First-principles data

Pt6InSn [P4/mmm, no. 123] by r²SCAN => electronic density of states at the Fermi level N(EF) 0.53 per eV per atom
BiCuGe2S6 [C2/c] by r²SCAN => hole effective mass at 9° from the normal to the bc plane 0.78 m0, hole effective mass along b 1.2 m0, hole effective mass mh* at 9° from [001] 1.9 m0
BaMo6S8 [R-3] by r²SCAN => interband ε2 at 0.5 eV 13, interband ε2 at 0.75 eV 8.4, interband ε2 at 1 eV 4.2, interband ε2 at 1.25 eV 1.6, interband ε2 at 1.5 eV 0.94, interband ε2 at 2 eV 5.0
RhPoBr [C2/m, no. 12] by r2SCAN+rVV10 => conduction-band effective mass 0.38 m0
Zr2VMn3 [P63/mmc, no. 194] by r²SCAN => absolute value of the nuclear quadrupole coupling constant of vanadium 0.276 MHz, highest NQR transition frequency for V 0.059 MHz, main component Vzz of the EFG tensor at Mn 3.23 ×10²¹ V/m², Mn-site field-gradient asymmetry parameter 0.77, absolute value of the nuclear quadrupole coupling constant of manganese 25.8 MHz, highest NQR transition frequency for Mn 7.08 MHz
Tl2AgCdBr5 [Cmc21, no. 36] by r2SCAN+rVV10 => ΔEf -0.86 eV atom⁻¹
K2Sc2HfSe6 [C2/m, no. 12] by r2SCAN+rVV10 => ΔEf -1.81 eV atom⁻¹
InGaS3 [P1, no. 1] by r2SCAN+rVV10 => average volume per atom 22.8 Å^3/atom
ordered Mg0.5Cd0.5Te [P3m1, no. 156] by r2SCAN+rVV10 => average Mg Bader charge 1.62 e, average Cd Bader charge 0.61 e, average Te Bader charge -1.12 e
ThAu2Si2 [I4/mmm] by r²SCAN => interband ε2 at 3 eV 17, interband ε2 at 5 eV 9.3
NaAcFeH6 [P3m1, no. 156] by r2SCAN shifted to the HSE06 gap => RI at 589 nm (polarization ⊥ c) 2.24, nc(589 nm) 2.16
ordered CsI0.25Cl0.75 [Cmmm, no. 65] by r2SCAN+rVV10 => effective mass of electrons along the crystallographic a axis 0.40 m0, electron effective mass along b 0.40 m0, electron effective mass along the c axis 0.41 m0
Zr2Cr3Si [Cmcm, no. 63] by r²SCAN => elastic stiffness C11 236 GPa, elastic stiffness C12 37.8 GPa, elastic stiffness C13 56.1 GPa, elastic stiffness C22 184 GPa, elastic stiffness C23 57.6 GPa, elastic stiffness C33 225 GPa
Mg2MnBr6 [P-31m, no. 162] by r2SCAN+U+rVV10 => conduction-band effective mass 3.60 m0
Y2RhCu2 [C2/m] by r²SCAN => interband ε2 at 0.5 eV 73, interband ε2 at 0.75 eV 47, interband ε2 at 1 eV 31, interband ε2 at 1.25 eV 25, interband ε2 at 1.5 eV 24, interband ε2 at 2 eV 18
Ba4PdO [Cmcm, no. 63] by r²SCAN => average Ba Bader charge 0.78 e, average Pd Bader charge -1.63 e, average O Bader charge -1.49 e
Ce5N4F [C2/m, no. 12] by r²SCAN => fluorine 2p occupation number per atom 5.4, fluorine 2p band centre (filled states only, Fermi level at zero) -8.69 eV
Sr5Ir3O12 [P-62m] by r²SCAN => ⟨μ_spin(Ir)⟩ including induced moments 1.63 μ_B
CsK2HgBr5 [Immm, no. 71] by HSE06 => calculated direct gap Eg^dir 2.64 eV, calculated electronic band gap Eg with SOC included 2.37 eV, calculated lowest direct bandgap including spin-orbit interaction 2.62 eV
ScHfSi4 [Amm2] by r²SCAN => average volume per atom 16.5 Å^3/atom
V5MoRu2 [I4/mmm] by r²SCAN => free-carrier plasma frequency 5.31 eV, root-mean-square Fermi velocity 4.62 ×10⁵ m/s, resistivity–mean free path product (ρλ) 9.01 ×10⁻¹⁶ Ω m², ωp,min 5.28 eV, maximum plasma frequency 5.38 eV, figure of merit ρλ along the optimal transport axis 8.54 ×10⁻¹⁶ Ω m²
In13Sn3 [Amm2, no. 38] by r²SCAN => free-carrier plasma frequency 6.84 eV, root-mean-square Fermi velocity 10.1 ×10⁵ m/s, resistivity–mean free path product (ρλ) 11.4 ×10⁻¹⁶ Ω m², ωp,min 6.30 eV, maximum plasma frequency 7.18 eV, figure of merit ρλ along the optimal transport axis 10.4 ×10⁻¹⁶ Ω m²
hcp rhodium [P63/mmc, no. 194] by r²SCAN => dNN(Rh–Rh) 2.68 Å
NaZr2TiF11 [C2/m, no. 12] by r2SCAN+U => elastic stiffness C46 -5.9 GPa